DFT results

| compound | symmetry | case | method | remark | electrical resistivity at 300 K [μΩ·cm] |
|---|---|---|---|---|---|
| Ta<sub>3</sub>Ti | Cmcm, #63 | - | PBEsol | doubtful | 47 |
| TaW<sub>3</sub> | Pmm2, #25 | - | PBEsol | - | 40 |
| CuRh | R-3m, #166 | - | r2SCAN | - | 10 |
| Y<sub>5</sub>Zn | P4/mmm, #123 | - | r2SCAN | - | 101 |
| N<sub>3</sub>Sc<sub>2</sub>Ti | Immm, #71 | in the unit cell of Sc<sub>2</sub>ZrN<sub>3</sub> | r2SCAN | - | 37 |
| BaAuSn | P63/mmc | - | r2SCAN | - | 78 |
| AgAu<sub>2</sub>LaZn<sub>2</sub> | P-3m1, #164 | in the unit cell of SrAu<sub>2</sub>AgZn<sub>2</sub> | r2SCAN | - | 40 |
| Ca<sub>2</sub>Ge<sub>2</sub>NiRu | P-4m2, #115 | - | r2SCAN | - | 35 |
| N<sub>3</sub>Ti<sub>2</sub>Zr<sub>2</sub> | C2/m, #12 | in the unit cell of Ti<sub>2</sub>V<sub>2</sub>N<sub>3</sub> | r2SCAN | - | 22 |
| CoSi<sub>6</sub>Sr | P4/mmm, #123 | - | r2SCAN | - | 29 |
| Mo<sub>2</sub>Nb<sub>3</sub>Ru | P4/mmm, #123 | in the unit cell of V<sub>3</sub>Mo<sub>2</sub>Ru | PBEsol | - | 8 |
| CuHfPd<sub>2</sub> | I4/mmm, #139 | - | r2SCAN | - | 11 |
| LiS<sub>4</sub>Zr<sub>2</sub> | P2/m, #10 | - | r2SCAN | - | 80 |
| half-Heusler CuMgSb | - | - | PBEsol | - | 19 |
| MgRu2ZnGa2 | P-3m1 | - | r2SCAN | - | 25 |
| BaPdSrZn | R3m, #160 | - | PBEsol | - | 31 |